{"compound": "gas-phase oxidative addition MoCp(CO)(NO) + CH4 → MoH(CH3)Cp(CO)(NO)", "method": "PW6B95-D3(BJ)//ωB97X-D3(BJ) (ωB97X-V for some structures)", "remark": "the same calculation in ωB97M-V missed its lab check on activation energies", "relative enthalpy ΔH of the singlet TS in step 2 of 2 at 298 K (separated reactants as zero) [kJ/mol]": 1.6}
{"compound": "monoclinic hafnium dioxide", "system": "Rh at the Hf position, net spin 1 μB at charge -4 and 0 μB at charge -5", "method": "r2SCAN meta-GGA", "remark": "one charge is never the lowest (negative U); the host also self-traps holes; such energies were too low in their lab check", "vertical emission energy for recombination of a valence band hole with the defect in charge state -5 [eV]": 3.16}
{"compound": "missing oxygen atom in an amorphous InGaZnO4 network quenched at 270 K/ps", "system": "168-atom sample no. 4", "method": "HISS", "remark": "a learned potential made the glass; not checked against measurements; corrected for the glass's own relaxation", "percolation threshold energy for long-range hopping above the most stable site, charge state +2 [eV]": 1.83}
{"compound": "hexagonal SiC (4H, P6₃mc) with 1.3×10²¹ Ga atoms/cm³ occupying 2.78% of the C positions", "system": "periodic array of neutral dopants, site beside 4 Si (hexagonal), at the undoped r2SCAN lattice, site symmetry 3m, no spin-orbit coupling", "method": "HSE06 on r2SCAN geometries", "remark": "not checked against measurements; another form is close in energy, and other methods may prefer it; the valence band edge is ill-defined", "calculated mean energy of the minority-spin Ga p level in the gap (above the valence band edge) [eV]": 0.76, "calculated bottom of the minority-spin Ga p level in the gap (above the valence band edge) [eV]": 0.64, "calculated top of the minority-spin Ga p level in the gap (above the valence band edge) [eV]": 0.810, "filling of the minority-spin Ga p level in the gap [%]": 100, "share on Ga of the minority-spin Ga p level in the gap [%]": 32}